Simulation summary

Within DFT-r2SCAN, Zr₃Ti₃Ge₂As in P-62m is found to have a near-Fermi-level density of states (DOS, window half-width ≈ 0.2 eV) of 0.353 states/eV per atom.
Within BEEF-vdW, α′-Ag₃In (+1% uniaxial strain along [111]) (remark: doubtful: the k-mesh, or the interpolation on it, may be too coarse) is found to have a lowest q = 0 optical phonon frequency ν_opt (minus sign if imaginary) of 82.40 cm⁻¹.
CrSn₂ in I4/mmm was studied in PBEsol+DMFT, where its maximum PM-phase persistent d-shell moment equals 1.905 μ_B, its highest instantaneous on-site magnetic moment of the d electrons equals 2.752 μ_B and its quasiparticle mass renormalisation equals 3.462.
PbZnSSe in P3m1 was studied in PET-OMat-S (machine-learned potential), where its elastic tensor component C44 equals 21.06 GPa, its Voigt-Reuss-Hill Poisson ratio ν_VRH equals 0.304, its polycrystalline longitudinal sound velocity equals 3.427 km/s, its vt (polycrystal) equals 1.818 km/s and its Debye temperature from elastic constants equals 203.6 K.
Within DFT-r2SCAN, α-Ge (at 1 GPa) is found to have an a-axis length of 5.649 Å, a D_calc of 5.352 g/cc, a ⟨dNN⟩ of 2.446 Å, a shortest Ge–X distance (X in the first shell) of 2.446 Å, a longest Ge–X distance (X = first-shell neighbor) of 2.446 Å and a volume change of -1.345 %. In the lab, Ge (cubic, Fd-3m) at ambient pressure shows a density of 5.323 g/cm³ (298 K). In the lab, Ge (diamond, Fd-3m) at ambient pressure shows a = 5.658 Å (table headed low temperature).
La₄Au₃Ge in Pmm2 was studied in DFT-HSE06, where its calculated band gap equals 0.00 eV.
BeCu₂BrCl₃ in Cm (-1.6% biaxial strain in the (010) plane) was studied in DFT-PBEsol (remark: without LO-TO splitting), where its highest Γ-point phonon frequency equals 549 cm⁻¹.
Within DFT-PBEsol, Nb₃Ni in Pm-3n (remark: without LO-TO splitting) is found to have a highest Γ-point phonon frequency of 276 cm⁻¹.
Within SCAN+rVV10, B3N2P in Imm2 (-1% biaxial strain in the (100) plane) is found to have a strain energy per atom of 3.922 meV per atom and a direction-averaged in-plane stress σip (positive for tension) of -7.951 GPa.
Within DFT-r2SCAN, Al₂SbAs in P-4m2 (4 + 4 superlattice) is found to have a lattice thermal conductivity (κxx + κyy + κzz)/3 at 300 K of 33.35 W/m-K, a lattice contribution to the thermal conductivity normal to the c axis at 300 K of 39.50 W/m-K, a κL along the c axis at 300 K of 21.05 W/m-K and a mean κ_lat of the monoisotopic crystal at T = 300 K of 33.99 W/m-K.
In₂S in P-3m1 was studied in DFT-HSE06, where its calculated band gap equals 0.00 eV.
LuScBiTe in P1 was studied in r2SCAN+D3(BJ)-ATM, where its heat of formation equals -1.12 eV/atom.